Computed values

Crystal; Space group; System; Functional; Result
Tm2PdSi3; P6/mmm; -; r2SCAN meta-GGA; "highest Γ-point phonon frequency without LO–TO splitting 492 1/cm; lowest optical phonon frequency 85 1/cm; rms vibrational wavenumber 246 1/cm"
Ca(ClO2)2; Ccce; -; r2SCAN meta-GGA; magnetic moment 0.00 μB per atom
monoclinic MgSc2S4 (magnesium scandium sulfide); C2/m; -; r2SCAN+rVV10; ΔH_f -2.05 eV per atom
BeB2S4; Pna21; -; r2SCAN meta-GGA; theoretical E_g 2.61 eV
rhombohedral BaGeF6 (barium hexafluorogermanate); R-3m; -; r2SCAN meta-GGA; r2SCAN high-frequency relative permittivity 2.25
tetragonal Pd2PtTl; I4/mmm; -; r2SCAN meta-GGA; magnetic moment 0.00 μB per atom
orthorhombic BiGaO3; Cmcm; -; HSE06 hybrid DFT; "optical dielectric constant 5.53; lowest optical phonon frequency ω_opt(Γ) -183 1/cm; highest Γ-point phonon frequency including LO–TO splitting 713 1/cm"
PbAu2Cl8; I422; -; a model fitted to full electron-phonon transport (PBEsol, on bands fitted to HSE06's, with spin-orbit coupling); maximum p-type power factor (direction-averaged, from a model fitted to full matrix elements) 3.1 μW/(cm K²)
Ba2MgMoN4; I-4; -; r2SCAN with independent particles and HSE06's gap, at 589 nm; "birefringence at 589 nm (if below the direct band gap) 0.185; n at 589 nm (for ħω < direct E_g) 2.58"
perovskite praseodymium scandate; -; -; DFT-LDA; "optical dielectric constant 5.00; lowest optical phonon frequency ω_opt(Γ) 93 1/cm; highest Γ-point phonon frequency including LO–TO splitting 682 1/cm; average polar-mode frequency ⟨ω⟩ 221 1/cm"
tetragonal ordered Mg0.75Zn0.25O; P4/mmm; -; r2SCAN meta-GGA; theoretical direct band gap 4.40 eV
Cu3Cl4; I-42m; -; r2SCAN meta-GGA; "crystal density 3.74 g/cc; energy above the lowest-energy combination of other phases -39 meV atom⁻¹; E_coh 3.10 eV per atom; DOS at E_F 0.82 per eV per atom"
trigonal Ga4Mg3S5Se4; P-3m1; -; r2SCAN+rVV10; conduction-band effective mass 0.19 m_e
marcasite-type ruthenium diantimonide; -; temperature: 300; Boltzmann equation in PET-OMAD (on a structure that the potential relaxed and DFT didn't); "average κ_L at room temperature (MLIP, BTE) 20.40 W m-1 K-1; lattice thermal conductivity (LTC) along the highest-LTC direction, MLFF-based BTE, 300 K 21.00 W m-1 K-1; Boltzmann-transport lattice thermal conductivity κ_l along the poorest-conducting direction at room temperature from a machine-learned force field 19.4 W m-1 K-1; ratio of maximum to minimum directional lattice thermal conductivity at room temperature from the Boltzmann transport equation with a machine learning interatomic potential 1.08; mean lattice contribution to the thermal conductivity at room temperature with all elements monoisotopic (Boltzmann equation, machine-learnt potential) 21.10 W m-1 K-1; average phonon broadening relative to mode frequency at room temperature from the BTE with a machine-learning force field 0.4 %"
orthorhombic AlSrZn4; Cmmm; -; r2SCAN meta-GGA; "planar-surface α_s 32 %; −ε′/ε″ (532 nm) 0.55; 532 nm reflectivity 69 %; visible light transmittance of a film 10 nm thick 13 %; difference in reflectivity between polarization directions at a wavelength of 532 nm 7 points"
cubic O6Rb2ReSc; Fm-3m; -; r2SCAN meta-GGA; "optical dielectric constant 5.15; lowest optical phonon frequency 134 1/cm; highest Γ-point phonon frequency including LO–TO splitting 851 1/cm; largest principal refractive index 2.27; maximum principal value of the scandium Born effective charge tensor 6.13 e"
monoclinic KO9TaW2; Cm; -; r2SCAN meta-GGA; "crystal density 6.50 g/cc; energy above the lowest-energy combination of other phases -2 meV atom⁻¹; E_coh 6.44 eV per atom"
β-oxalic acid (C2H2O4); -; -; a symmetry test for polarity (on r2SCAN+D4's structure); ideal switching field 0.0 MV/cm
tetragonal Os3Sc6Y; P4/mmm; -; r2SCAN meta-GGA; average volume per atom 21.3 Å³/atom
triclinic O11Pb2Rb2Si4; P-1; -; r2SCAN meta-GGA; average volume per atom 16.9 Å³/atom
hexagonal BBeW; P6_3/mmc; -; r2SCAN meta-GGA; average volume per atom 9.2 Å³/atom
Cs3SbOSe3; Cmc21; -; r2SCAN+rVV10; theoretical direct band gap 2.17 eV
karrooite (magnesium dititanate); Cmcm; -; Boltzmann equation in r2SCAN; "off-diagonal fraction κ_OD/κ_L at room temperature (BTE, r2SCAN) 7 %; r2SCAN direction-averaged lattice thermal conductivity κ_L at room temperature 10.0 W m-1 K-1; ratio of maximum to minimum directional lattice thermal conductivity at room temperature from the Boltzmann transport equation with the r2SCAN functional 1.18; lowest directional κ_L at room temperature (r2SCAN, phonon BTE) 9.27 W m-1 K-1; mean phonon Γ/ω at room temperature (r2SCAN BTE) 2.9 %"
tetragonal AcAs2Ni2; I4/mmm; -; r2SCAN meta-GGA; "planar-surface α_s 46 %; −ε′/ε″ (633 nm) 0.00; 633 nm reflectivity 47 %; visible light transmittance of a film 10 nm thick 44 %; difference in reflectivity between polarization directions at a wavelength of 633 nm 7 points; intermediate-to-maximum principal plasma frequency ratio 0.94"